Relaxed structures from a DFT study of As on Al's site in GaAlSb2 (P-4m2)

They can include metastable forms and reference structures, such as a clean host or a free molecule. Learned potentials proposed many of the starting structures, and made any amorphous part.

A periodic cell (Al11AsGa12Sb24), relaxed in r2SCAN+rVV10:
48
Lattice="-4.3383 -8.6766 -6.1288 4.3383 -8.6766 6.1288 -8.6766 4.3383 6.1288" pbc="T T T"
Al -6.424 -6.512 -3.175
Sb -6.547 -8.657 -1.581
Sb -6.573 -4.373 -1.562
Sb -2.189 -13.007 -1.532
Sb -2.169 -8.728 -1.486
Sb -2.176 -4.309 -1.493
Ga -4.412 -8.641 -0.017
Ga -8.755 -4.389 -0.045
Ga -4.42 -4.389 -0.015
Ga 0.002 -4.274 0.037
Ga -0.058 -17.226 0.063
Ga -0.066 -13.139 0.076
Ga -0.004 -8.761 0.062
Sb -8.628 -2.158 1.429
Sb -4.342 -10.842 1.478
Sb -8.683 -6.52 1.502
Sb -4.369 -6.518 1.544
Sb -0.026 -6.518 1.496
Sb -4.301 -2.185 1.474
Sb 0.001 -2.107 1.525
Sb -0.012 -10.923 1.551
Sb 0.246 -15.184 1.688
Al -6.509 -10.826 3.041
Al -10.845 -6.517 3.022
Al 2.14 -6.504 3.045
Al -6.478 -2.166 3.032
Al -2.194 -10.858 3.065
Al -6.542 -6.505 3.078
Al -2.179 -6.521 3.064
Al -2.161 -2.176 3.058
As -9.536 -2.178 3.935
Sb -6.587 -12.995 4.583
Sb -6.596 -8.672 4.6
Sb -2.209 -8.695 4.603
Sb 2.152 -8.682 4.592
Sb -6.536 -4.335 4.6
Sb -2.19 -4.344 4.584
Sb -6.524 0.022 4.578
Ga -0.023 -8.673 6.107
Ga -4.42 -8.61 6.09
Ga -0.025 -4.351 6.105
Ga -4.356 -4.317 6.111
Ga -4.354 -0.004 6.1
Sb -4.33 -6.481 7.637
Sb 0.012 -6.511 7.633
Sb -4.354 -2.159 7.636
Al -6.501 -6.507 9.157
Al -2.155 -6.485 9.182

A periodic cell (Al11AsGa12Sb24, charge +2), relaxed in HSE06:
48
Lattice="-4.3383 -8.6766 -6.1288 4.3383 -8.6766 6.1288 -8.6766 4.3383 6.1288" pbc="T T T"
Al -6.525 -6.498 -2.996
Sb -2.169 -13.005 -1.514
Sb -6.534 -8.694 -1.538
Sb -2.18 -8.697 -1.498
Sb -6.532 -4.308 -1.519
Sb -2.178 -4.325 -1.515
Ga -4.343 -13.003 -0.001
Ga -4.402 -8.634 0.013
Ga -8.724 -4.385 -0.004
Ga -4.391 -4.377 0.016
Sb -0.042 -15.174 1.495
Sb -4.312 -10.83 1.5
Sb -0.014 -10.821 1.523
Sb -8.68 -6.524 1.529
Sb -8.635 -2.165 1.487
Sb -4.347 -2.177 1.496
Sb -0.041 -2.202 1.501
Sb -4.345 -6.507 1.556
Sb -0.008 -6.516 1.575
Al -6.493 -10.831 3.033
Al -10.865 -6.528 3.018
Al -2.174 -10.83 3.068
Al -6.522 -6.502 3.07
Al -2.187 -6.512 3.1
As -10.844 -2.174 3.05
Al -6.489 -2.185 3.105
Al -2.196 -2.187 3.064
Sb -6.506 -13.001 4.561
Sb -6.504 -8.679 4.573
Sb -2.169 -8.69 4.621
Sb 2.17 -8.682 4.617
Sb -6.491 -4.351 4.605
Sb -2.167 -4.337 4.602
Sb -6.484 0.002 4.585
Ga -0.002 -8.666 6.142
Ga -8.644 -8.622 6.11
Ga -4.37 -8.622 6.122
Ga -8.629 -4.295 6.141
Ga -4.325 -4.325 6.135
Ga -8.627 -0.061 6.133
Ga -4.345 -0.017 6.145
Ga -8.644 4.297 6.114
Sb 0.038 -6.494 7.645
Sb -4.304 -6.488 7.655
Sb -4.337 -2.175 7.663
Al -6.489 -6.481 9.144
Al -2.136 -6.509 9.189
Al -6.489 -2.168 9.212

A periodic cell (Al11AsGa12Sb24, charge +1, net moment 1 μB), relaxed in HSE06:
48
Lattice="-4.3383 -8.6766 -6.1288 4.3383 -8.6766 6.1288 -8.6766 4.3383 6.1288" pbc="T T T"
Al -6.51 -6.497 -3.03
Sb -2.169 -13.003 -1.52
Sb -6.527 -8.676 -1.531
Sb -2.179 -8.731 -1.484
Sb -6.517 -4.316 -1.531
Sb -2.182 -4.255 -1.477
Ga -4.341 -13.001 0.002
Ga -4.383 -8.652 0.018
Ga -8.699 -4.374 -0.011
Ga -4.381 -4.337 0.027
Sb -0.041 -15.178 1.481
Sb -4.334 -10.834 1.522
Sb -0.008 -10.835 1.541
Sb -8.678 -6.516 1.531
Sb -4.339 -6.497 1.542
Sb 0.004 -6.501 1.547
Sb -8.613 -2.169 1.471
Sb -4.354 -2.154 1.527
Sb -0.019 -2.167 1.537
Al -10.85 -6.514 3.043
Al -6.506 -10.837 3.056
Al -2.178 -10.826 3.071
Al -6.512 -6.497 3.067
Al -2.169 -6.497 3.077
As -10.836 -2.155 3.075
Al -6.503 -2.165 3.107
Al -2.188 -2.168 3.074
Sb -6.509 -13.011 4.576
Sb -6.508 -8.67 4.581
Sb -2.169 -8.668 4.604
Sb 2.17 -8.663 4.609
Sb -6.503 -4.344 4.605
Sb -2.169 -4.331 4.6
Sb -6.507 0.017 4.603
Ga -0.002 -8.663 6.136
Ga -8.659 -8.635 6.119
Ga -4.355 -8.638 6.115
Ga -8.649 -4.318 6.15
Ga -4.333 -4.333 6.134
Ga -4.348 -0.009 6.142
Ga -8.658 4.309 6.114
Ga -8.653 -0.006 6.154
Sb -4.326 -6.498 7.657
Sb 0.02 -6.494 7.651
Sb -4.339 -2.173 7.661
Al -6.5 -6.475 9.174
Al -2.153 -6.505 9.186
Al -6.494 -2.156 9.208

A periodic cell (Al11AsGa12Sb24), relaxed in HSE06:
48
Lattice="-4.3383 -8.6766 -6.1288 4.3383 -8.6766 6.1288 -8.6766 4.3383 6.1288" pbc="T T T"
Al -6.497 -6.506 -3.078
As -2.163 -6.502 -3.053
Sb -6.508 -4.336 -1.555
Sb -2.189 -13.026 -1.549
Sb -2.194 -8.779 -1.482
Sb -6.523 -8.668 -1.54
Sb -2.192 -4.223 -1.464
Ga -0.019 -13.004 -0.023
Ga -4.375 -8.688 0.017
Ga -0.012 -8.694 0.013
Ga -8.686 -4.367 -0.033
Ga -4.374 -4.315 0.02
Ga -0.007 -4.299 0.026
Sb -0.049 -15.196 1.446
Sb -8.608 -2.179 1.439
Sb -4.366 -10.858 1.532
Sb -0.021 -10.867 1.538
Sb -8.683 -6.513 1.52
Sb -4.342 -6.503 1.515
Sb 0 -6.498 1.503
Sb -4.361 -2.151 1.545
Sb -0.005 -2.141 1.553
Al 2.148 -10.838 3.05
Al -2.163 -6.49 3.042
Al -6.529 -10.852 3.068
Al -2.194 -10.835 3.063
Al -10.848 -6.518 3.053
Al -6.511 -6.505 3.051
Al 2.163 -6.508 3.056
Al -6.527 -2.158 3.087
Al -2.182 -2.162 3.071
Sb -6.526 -13.034 4.576
Sb -6.524 -8.671 4.58
Sb -2.18 -8.655 4.573
Sb 2.152 -8.675 4.574
Sb -6.531 -4.346 4.591
Sb -2.182 -4.335 4.589
Sb -6.532 0.018 4.603
Ga -4.349 -8.657 6.095
Ga -0.014 -8.68 6.117
Ga -4.355 -4.344 6.119
Ga -0.013 -4.341 6.121
Ga -4.352 -0.003 6.122
Sb -4.356 -6.512 7.645
Sb 0 -6.514 7.641
Sb -4.347 -2.175 7.644
Al -2.177 -6.515 9.168
Ga -4.354 -4.366 12.221

A periodic cell (Al11AsGa12Sb24, charge -1, net moment 1 μB), relaxed in HSE06:
48
Lattice="-4.3383 -8.6766 -6.1288 4.3383 -8.6766 6.1288 -8.6766 4.3383 6.1288" pbc="T T T"
Al -6.405 -6.544 -3.166
Al -2.183 -10.834 -3.007
Sb -2.266 -8.615 -1.591
Sb -6.557 -4.406 -1.554
Sb -2.18 -13.032 -1.525
Sb -6.535 -8.665 -1.536
Sb -2.131 -4.274 -1.537
Ga -4.377 -8.769 0.004
Ga -0.127 -8.744 -0.029
Ga -8.69 -8.632 -0.005
Ga -8.761 -4.382 -0.04
Ga -4.377 -4.439 -0.028
Ga 0.009 -4.243 0.037
Ga -0.07 -17.237 0.109
Ga -0.066 -13.17 0.103
Sb -8.565 -2.094 1.343
Sb -0.036 -10.901 1.51
Sb -4.366 -6.58 1.524
Sb -0.016 -6.516 1.454
Sb -4.3 -2.238 1.5
Sb -4.373 -10.916 1.56
Sb -8.708 -6.492 1.555
Sb 0.011 -2.106 1.576
Sb 0.286 -15.202 1.739
Al -2.162 -6.505 3.024
Al -6.509 -2.139 3.047
Al -6.544 -10.857 3.084
Al -2.183 -10.888 3.076
Al -6.529 -6.489 3.07
Al 2.121 -6.512 3.051
Al -2.162 -2.172 3.082
As -9.403 -2.013 3.81
Sb -6.619 -13.027 4.61
Sb -6.608 -8.666 4.593
Sb -2.167 -8.678 4.558
Sb 2.157 -8.688 4.594
Sb -2.201 -4.356 4.591
Sb -6.573 -4.318 4.596
Sb -6.515 0.031 4.594
Ga -4.385 -8.565 6.02
Ga -0.015 -8.722 6.123
Ga -0.021 -4.383 6.121
Ga -4.383 -4.303 6.111
Sb -4.338 -6.478 7.634
Sb 0.013 -6.548 7.65
Sb -4.368 -2.139 7.646
Al -6.526 -6.481 9.135
Al -2.162 -6.495 9.185

A periodic cell (Al11AsGa12Sb24, charge -2), relaxed in HSE06 with forces of up to 0.11 eV/Å left:
48
Lattice="-4.3383 -8.6766 -6.1288 4.3383 -8.6766 6.1288 -8.6766 4.3383 6.1288" pbc="T T T"
Al -6.371 -6.548 -3.205
Al -2.177 -10.795 -3
Sb -6.508 -4.439 -1.593
Sb -2.171 -13.009 -1.518
Sb -6.495 -8.649 -1.543
Sb -2.101 -8.642 -1.484
Sb -2.143 -4.356 -1.447
Ga -8.765 -4.435 -0.176
Ga -4.323 -8.651 -0.009
Ga -8.656 -8.644 0.016
Ga -0.073 -17.261 0.068
Ga -0.066 -13.149 0.109
Ga -0.006 -8.788 0.093
Ga -4.384 -4.256 0.05
Ga 0.002 -4.213 0.064
Sb -8.097 -2.166 0.916
Sb -4.343 -10.84 1.526
Sb -8.72 -6.469 1.528
Sb -4.334 -6.48 1.521
Sb 0.047 -6.491 1.462
Sb -0.016 -10.939 1.607
Sb -0.004 -2.086 1.609
Sb 0.286 -15.228 1.676
Sb -4.521 -2.175 1.732
Al -6.53 -6.487 3.031
Al -2.112 -6.475 3.007
Al -2.2 -10.868 3.122
Al 2.154 -10.903 3.134
Al -6.527 -10.85 3.057
Al 2.144 -6.526 3.099
Al -2.219 -2.15 3.066
Al -7.003 -2.154 3.342
As -9.633 -2.144 3.298
Sb -6.644 -13.058 4.528
Sb -6.651 -8.654 4.546
Sb 2.112 -8.712 4.635
Sb -2.167 -8.621 4.554
Sb -2.176 -4.332 4.592
Sb -6.532 -4.399 4.666
Sb -6.513 0.086 4.661
Ga -4.436 -8.581 5.964
Ga -4.339 -4.354 6.147
Ga -0.011 -4.348 6.132
Ga -0.063 -8.763 6.205
Sb 0.025 -6.527 7.643
Sb -4.361 -2.166 7.65
Sb -4.385 -6.541 7.653
Al -2.177 -6.529 9.134

A periodic cell (Al11AsGa12Sb24, charge +2), relaxed in DD-RSH-CAM:
48
Lattice="-4.3383 -8.6766 -6.1288 4.3383 -8.6766 6.1288 -8.6766 4.3383 6.1288" pbc="T T T"
Al -6.525 -6.498 -2.996
Sb -2.169 -13.004 -1.523
Sb -6.534 -8.694 -1.546
Sb -2.18 -8.697 -1.507
Sb -6.532 -4.308 -1.528
Sb -2.177 -4.325 -1.523
Ga -4.343 -13.003 -0.001
Ga -4.402 -8.634 0.013
Ga -8.724 -4.385 -0.004
Ga -4.391 -4.377 0.015
Sb -0.042 -15.175 1.504
Sb -4.312 -10.83 1.509
Sb -0.014 -10.821 1.531
Sb -8.68 -6.524 1.538
Sb -8.635 -2.165 1.496
Sb -4.347 -2.177 1.505
Sb -0.042 -2.202 1.509
Sb -4.345 -6.506 1.565
Sb -0.008 -6.516 1.584
Al -6.493 -10.831 3.033
Al -10.866 -6.528 3.018
Al -2.174 -10.83 3.068
Al -6.522 -6.502 3.071
Al -2.187 -6.512 3.1
As -10.844 -2.174 3.051
Al -6.489 -2.185 3.104
Al -2.197 -2.187 3.064
Sb -6.505 -13.001 4.552
Sb -6.504 -8.679 4.564
Sb -2.168 -8.69 4.612
Sb 2.17 -8.682 4.609
Sb -6.491 -4.351 4.596
Sb -2.167 -4.337 4.593
Sb -6.484 0.002 4.577
Ga -0.001 -8.666 6.143
Ga -8.644 -8.622 6.11
Ga -4.37 -8.622 6.121
Ga -8.628 -4.295 6.141
Ga -4.325 -4.325 6.135
Ga -8.627 -0.062 6.134
Ga -4.345 -0.017 6.145
Ga -8.643 4.297 6.114
Sb -4.304 -6.488 7.664
Sb 0.037 -6.494 7.654
Sb -4.338 -2.175 7.672
Al -6.489 -6.481 9.144
Al -2.136 -6.509 9.189
Al -6.489 -2.168 9.212

A periodic cell (Al11AsGa12Sb24, charge +1, net moment 1 μB), relaxed in DD-RSH-CAM:
48
Lattice="-4.3383 -8.6766 -6.1288 4.3383 -8.6766 6.1288 -8.6766 4.3383 6.1288" pbc="T T T"
Al -6.51 -6.497 -3.03
Sb -2.168 -13.003 -1.528
Sb -6.527 -8.676 -1.54
Sb -2.179 -8.731 -1.493
Sb -6.517 -4.316 -1.539
Sb -2.181 -4.254 -1.485
Ga -4.341 -13.001 0.002
Ga -4.383 -8.652 0.018
Ga -8.699 -4.374 -0.011
Ga -4.381 -4.337 0.026
Sb -0.042 -15.178 1.49
Sb -4.334 -10.835 1.531
Sb -0.008 -10.835 1.549
Sb -8.678 -6.517 1.54
Sb -8.614 -2.168 1.479
Sb -4.354 -2.155 1.536
Sb -0.019 -2.167 1.546
Sb -4.34 -6.497 1.551
Sb 0.004 -6.502 1.556
Al -10.851 -6.514 3.043
Al -6.506 -10.837 3.056
Al -2.178 -10.826 3.071
Al -6.513 -6.497 3.067
Al -2.17 -6.497 3.077
As -10.836 -2.155 3.075
Al -6.503 -2.165 3.107
Al -2.188 -2.168 3.074
Sb -6.509 -13.011 4.568
Sb -6.508 -8.67 4.573
Sb -2.169 -8.668 4.595
Sb 2.17 -8.663 4.6
Sb -6.503 -4.344 4.596
Sb -2.169 -4.331 4.591
Sb -6.507 0.017 4.594
Ga -0.002 -8.663 6.137
Ga -8.659 -8.635 6.119
Ga -4.355 -8.638 6.115
Ga -8.649 -4.318 6.15
Ga -4.333 -4.334 6.134
Ga -4.347 -0.009 6.142
Ga -8.658 4.309 6.114
Ga -8.653 -0.006 6.154
Sb -4.326 -6.498 7.666
Sb 0.02 -6.494 7.659
Sb -4.339 -2.173 7.669
Al -6.5 -6.475 9.174
Al -2.153 -6.505 9.186
Al -6.494 -2.156 9.208

A periodic cell (Al11AsGa12Sb24), relaxed in DD-RSH-CAM:
48
Lattice="-4.3383 -8.6766 -6.1288 4.3383 -8.6766 6.1288 -8.6766 4.3383 6.1288" pbc="T T T"
Al -6.497 -6.506 -3.078
As -2.163 -6.502 -3.053
Sb -2.189 -13.026 -1.558
Sb -6.508 -4.336 -1.563
Sb -2.194 -8.779 -1.491
Sb -6.522 -8.668 -1.548
Sb -2.192 -4.223 -1.473
Ga -0.019 -13.005 -0.023
Ga -4.375 -8.688 0.017
Ga -0.011 -8.694 0.013
Ga -8.685 -4.367 -0.033
Ga -4.374 -4.315 0.02
Ga -0.007 -4.3 0.026
Sb -8.608 -2.179 1.447
Sb -0.049 -15.196 1.455
Sb -4.366 -10.858 1.541
Sb -0.021 -10.867 1.547
Sb -8.684 -6.513 1.529
Sb -4.342 -6.503 1.524
Sb 0 -6.498 1.512
Sb -4.361 -2.151 1.554
Sb -0.005 -2.141 1.561
Al 2.147 -10.838 3.05
Al -2.163 -6.49 3.042
Al -6.53 -10.852 3.068
Al -2.194 -10.835 3.064
Al -10.848 -6.518 3.053
Al -6.511 -6.505 3.051
Al 2.163 -6.508 3.056
Al -6.527 -2.158 3.087
Al -2.182 -2.162 3.071
Sb -6.525 -13.034 4.567
Sb -6.524 -8.671 4.571
Sb -2.179 -8.655 4.564
Sb 2.152 -8.675 4.565
Sb -6.53 -4.345 4.582
Sb -2.182 -4.335 4.58
Sb -6.532 0.018 4.594
Ga -4.349 -8.657 6.095
Ga -0.013 -8.681 6.117
Ga -4.355 -4.344 6.119
Ga -0.013 -4.341 6.121
Ga -4.352 -0.003 6.122
Sb -0.001 -6.513 7.65
Sb -4.356 -6.512 7.654
Sb -4.347 -2.175 7.652
Al -2.177 -6.515 9.168
Ga -4.354 -4.366 12.221

A periodic cell (Al11AsGa12Sb24, charge -1, net moment 1 μB), relaxed in DD-RSH-CAM:
48
Lattice="-4.3383 -8.6766 -6.1288 4.3383 -8.6766 6.1288 -8.6766 4.3383 6.1288" pbc="T T T"
Sb -4.02 -6.526 -4.358
Al -6.394 -6.542 -3.173
Al -2.183 -10.833 -3.005
Sb -2.272 -8.605 -1.611
Sb -6.56 -4.41 -1.561
Sb -2.138 -4.277 -1.551
Sb -2.176 -13.032 -1.53
Sb -6.536 -8.661 -1.546
Ga -4.376 -8.769 -0.001
Ga -0.135 -8.747 -0.032
Ga -8.69 -8.631 -0.005
Ga -8.766 -4.384 -0.042
Ga -4.378 -4.443 -0.03
Ga 0.004 -4.241 0.035
Ga -0.071 -17.226 0.119
Ga -0.066 -13.183 0.112
Sb -8.569 -2.093 1.345
Sb -0.037 -10.904 1.512
Sb -4.365 -6.583 1.531
Sb -0.016 -6.517 1.454
Sb -4.298 -2.241 1.503
Sb -4.371 -10.914 1.565
Sb -8.709 -6.492 1.562
Sb 0.011 -2.102 1.581
Al -2.16 -6.505 3.023
Al -6.508 -2.139 3.043
Al -6.543 -10.856 3.085
Al -2.182 -10.89 3.077
Al -6.528 -6.489 3.071
Al 2.12 -6.513 3.051
Al -2.162 -2.172 3.083
As -9.397 -2.015 3.817
Sb -6.627 -13.027 4.605
Sb -6.615 -8.665 4.589
Sb -2.168 -8.679 4.552
Sb 2.159 -8.689 4.59
Sb -2.201 -4.357 4.585
Sb -6.578 -4.316 4.591
Sb -6.518 0.03 4.588
Ga -4.389 -8.561 6.018
Ga -0.015 -8.723 6.123
Ga -0.019 -4.383 6.121
Ga -4.385 -4.301 6.11
Sb -4.337 -6.477 7.641
Sb 0.017 -6.549 7.657
Sb -4.367 -2.138 7.653
Al -6.527 -6.48 9.133
Al -2.16 -6.495 9.185

A periodic cell (Al11AsGa12Sb24, charge -2), relaxed in DD-RSH-CAM with forces of up to 0.10 eV/Å left:
48
Lattice="-4.3383 -8.6766 -6.1288 4.3383 -8.6766 6.1288 -8.6766 4.3383 6.1288" pbc="T T T"
Al -6.36 -6.548 -3.214
Al -2.18 -10.795 -2.998
Sb -6.495 -8.645 -1.553
Sb -6.507 -4.445 -1.598
Sb -2.167 -13.009 -1.522
Sb -2.107 -8.636 -1.498
Sb -2.15 -4.361 -1.46
Ga -8.77 -4.438 -0.18
Ga -8.653 -8.643 0.018
Ga -4.324 -8.65 -0.013
Ga -0.073 -17.253 0.077
Ga -0.066 -13.159 0.119
Ga -0.01 -8.79 0.088
Ga -4.386 -4.252 0.051
Ga -0.001 -4.211 0.057
Sb -8.094 -2.165 0.917
Sb -4.342 -10.837 1.53
Sb -8.723 -6.466 1.537
Sb -4.332 -6.478 1.525
Sb 0.051 -6.491 1.46
Sb -0.021 -10.941 1.613
Sb -0.006 -2.085 1.615
Sb 0.316 -15.229 1.703
Sb -4.53 -2.178 1.748
Al -6.529 -6.487 3.029
Al -2.108 -6.474 3.004
Al -6.525 -10.85 3.057
Al -2.203 -10.869 3.127
Al 2.15 -10.902 3.135
Al 2.144 -6.527 3.1
Al -2.222 -2.149 3.065
Al -7.004 -2.153 3.344
As -9.631 -2.142 3.294
Sb -6.653 -13.059 4.522
Sb -6.661 -8.655 4.54
Sb 2.112 -8.712 4.633
Sb -2.166 -8.619 4.55
Sb -2.174 -4.331 4.584
Sb -6.531 -4.4 4.659
Sb -6.509 0.089 4.654
Ga -4.441 -8.576 5.961
Ga -4.336 -4.355 6.147
Ga -0.01 -4.348 6.132
Ga -0.064 -8.77 6.21
Sb 0.031 -6.53 7.647
Sb -4.388 -6.542 7.662
Sb -4.361 -2.166 7.656
Al -2.174 -6.528 9.13
